Simulation summary

According to GGA-PBEsol, the Ag₃GeMg₄ (112̄0) surface (space group No. 166) (thickness t = 11.6 Å) has a surface energy per unit area of 0.84 J m⁻².